Formula  System  Method  Remark  Result
intermediate complex in the ligand exchange ScBr3 + AlCl3 → ScBr2Cl + AlBrCl2 in the gas phase  singlet, with both the old and the new bonds  ωB97X-D3(BJ)  -  relative entropy at 298 K and 1 bar (vs. separated reactants) -155.5 J/(mol K); total Hirshfeld charge of the reactant 1 fragment 0.05 e
the reaction BHOC(CF3)(CHC(CF3)(O))* → hfac* + BH* on Ir(211)  hfac: hexafluoroacetylacetonate  optB88-vdW//rev-vdW-DF2  not checked against measurements  reaction energy for separately adsorbed reactants and products -0.17 eV